Crystal & Space group & System & Functional & Remark & Result \\
\hline
kagome metal potassium vanadium antimonide & - & - & PBEsol+DMFT & - & largest long-lived d-shell local moment in the paramagnetic state 0.321 μB; max. instantaneous d moment 1.909 μB \\
ε-elemental iron & - & - & PBEsol+DMFT & - & largest long-lived d-shell local moment in the paramagnetic state 0.316 μB; max. instantaneous d moment 1.855 μB \\
PdSbF$_6$ & Fm$\bar{3}$m & Pd$_{i}$ (q = 0), 32-atom cell & PBEsol+DMFT & - & largest long-lived d-shell local moment in the paramagnetic state 1.731 μB; max. instantaneous d moment 1.846 μB \\
L12 TiCo$_3$ & - & Li$_{Ti}$, 1 in 8 & PBEsol+DMFT & - & largest long-lived d-shell local moment in the paramagnetic state 0.494 μB; max. instantaneous d moment 1.620 μB \\
HfCo2Ga5 & I4/mmm & (100) surface, 3.9 Å film & PBEsol+DMFT & - & largest long-lived d-shell local moment in the paramagnetic state 0.926 μB; max. instantaneous d moment 1.585 μB; quasiparticle mass enhancement factor m*/m$_b$ 2.160 \\
YFeB & P4/nmm & V$_{B}$ (q = 0), 24-atom cell & PBEsol+DMFT & - & largest long-lived d-shell local moment in the paramagnetic state 0.841 μB; max. instantaneous d moment 1.912 μB \\
Zr$_6$CoSn$_2$ & P$\bar{6}$2m & V$_{Zr}$ (q = 0) (13-fold site), 27-atom cell & PBEsol+DMFT & - & largest long-lived d-shell local moment in the paramagnetic state 0.105 μB; max. instantaneous d moment 1.450 μB \\
MgNi2O4 & Cmcm & - & PBEsol+DMFT & - & largest long-lived d-shell local moment in the paramagnetic state 0.840 μB; max. instantaneous d moment 1.413 μB \\
BaMnCO$_3$F$_2$ & P6$_3$/m & - & PBEsol+DMFT & - & largest long-lived d-shell local moment in the paramagnetic state 4.882 μB; max. instantaneous d moment 4.893 μB \\
TlCuMnSe$_2$ & I$\bar{4}$m2 & Al$_{Mn}$, 1 in 5 & PBEsol+DMFT & not the ground state & largest long-lived d-shell local moment in the paramagnetic state 4.692 μB; max. instantaneous d moment 4.727 μB \\
CoCu3Al4 & P4/mmm & Zn substituting for Al (next to 6 Al and 8 Cu), 1 in 16 & PBEsol+DMFT & - & largest long-lived d-shell local moment in the paramagnetic state 0.283 μB; max. instantaneous d moment 1.320 μB \\
Ru$_2$CoPtAl$_4$ & Cmmm & - & PBEsol+DMFT & - & largest long-lived d-shell local moment in the paramagnetic state 0.239 μB; max. instantaneous d moment 1.360 μB \\